Calculated properties

We ran B2GP-PLYP-D3(BJ)//ωB97X-D3(BJ) on the gas-phase dissociative ionization e⁻ + InMe2(Me-amd) → InMe(Me-amd)⁺ + CH3 + 2 e⁻ (Me-amd: N,N'-dimethylacetamidinato) (remark: not checked against measurements) and found that its reaction threshold energy from thermochemistry at 0 K is 8.09 eV.

When the gas-phase dissociative ionization e⁻ + TeH(OEt) → Te(OEt) + H⁺ + 2 e⁻ is calculated with r2SCAN-D4//ωB97X-D3(BJ) (remark: not checked against measurements), the reaction threshold energy from thermochemistry at 0 K is 16.17 eV.

We ran B2GP-PLYP-D3(BJ)//ωB97X-D3(BJ) on the gas-phase electron-impact dissociative ionization C₅F₁₀O + e⁻ → CF₃C(O)C(CF₃)₂⁺ (weakly bound complex) + F + 2e⁻ (parent molecule: perfluoro(3-methyl-2-butanone)) (remark: this method's mean absolute error is over its lab check's limit) and found that its reaction threshold energy from thermochemistry at 0 K is 11.97 eV.

When dissociative electron attachment to gas-phase WO₂F₂ yielding F⁻ and WO₂F is calculated with CCSD(T)//ωB97X-D3(BJ) (remark: not checked against measurements), the reaction threshold energy from thermochemistry at 0 K is 2.67 eV.

When the gas-phase dissociative electron attachment e⁻ + Hf(NMe2)3(OH) → Hf(NMe2)2(OH)⁻ + NMe2 is calculated with ωB97M-V//ωB97X-D3(BJ) (remark: not checked against measurements), the reaction threshold energy from thermochemistry at 0 K is 3.86 eV.

We ran B2GP-PLYP-D3(BJ)//ωB97X-D3(BJ) on the gas-phase dissociative ionization e⁻ + SOF2 → SOF⁺ + F + 2 e⁻ (remark: not checked against measurements) and found that its reaction threshold energy from thermochemistry at 0 K is 13.68 eV.

When the gas-phase dissociative ionization e⁻ + Sn(vinyl) → Sn + C2H3⁺ + 2 e⁻ is calculated with r2SCAN-D4//ωB97X-D3(BJ) (remark: not checked against measurements; an atom's spin-orbit lowering may be too small), the reaction threshold energy from thermochemistry at 0 K is 11.26 eV.

We ran ωB97M-V//ωB97X-D3(BJ) on the gas-phase dissociative ionization e⁻ + AlMe3(C2H4) → AlMe2(C2H4) + CH3⁺ + 2 e⁻ (remark: not checked against measurements) and found that its reaction threshold energy from thermochemistry at 0 K is 12.46 eV.

When the gas-phase dissociative electron attachment e⁻ + WCp2H → WCpH + Cp⁻ is calculated with ωB97M-V//ωB97X-D3(BJ) (remark: not checked against measurements), the reaction threshold energy from thermochemistry at 0 K is 3.63 eV.

When the gas-phase dissociative ionization e⁻ + 4-MeC6H4NH2 → C7H7 (SMILES Cc1cc[c]cc1) + NH2⁺ + 2 e⁻ (parent molecule: 4-methylaniline) is calculated with CCSD(T)//ωB97X-D3(BJ), the reaction threshold energy from thermochemistry at 0 K is 15.53 eV.

We ran PBE0-D3(BJ)//ωB97X-D3(BJ) on the gas-phase electron-impact dissociative ionization AlCl₃(C₂H₄) + e⁻ → Cl⁺ + AlCl₂(C₂H₄) + 2e⁻ (remark: not checked against measurements) and found that its reaction threshold energy from thermochemistry at 0 K is 17.22 eV.

We ran r2SCAN-D4//ωB97X-D3(BJ) on gas-phase dissociative attachment (e + IrCl(OH) → OH⁻ + IrCl) (remark: not checked against measurements) and found that its reaction threshold energy from thermochemistry at 0 K is 2.37 eV.

We ran PBE0-D3(BJ)//ωB97X-D3(BJ) on the gas-phase dissociative ionization e⁻ + ZrCl4(PMe3) → ZrCl4⁺ + PMe3 + 2 e⁻ (remark: not checked against measurements) and found that its reaction threshold energy from thermochemistry at 0 K is 12.22 eV.

When the gas-phase dissociative electron attachment e⁻ + HfH(iPr)3 → Hf(iPr)3 + H⁻ is calculated with ωB97M-V//ωB97X-D3(BJ) (remark: not checked against measurements), the reaction threshold energy from thermochemistry at 0 K is 2.90 eV.

We ran r2SCAN-D4//ωB97X-D3(BJ) on gas-phase negative ion formation via e⁻ + SbF₂Br → SbF₂⁻ + Br (remark: not checked against measurements) and found that its reaction threshold energy from thermochemistry at 0 K is 1.85 eV.

We ran r2SCAN-D4//ωB97X-D3(BJ) on the gas-phase electron–CHFBrI collision process yielding the CHBrI⁺ fragment ion, a neutral F atom and 2 free electrons and found that its reaction threshold energy from thermochemistry at 0 K is 12.35 eV.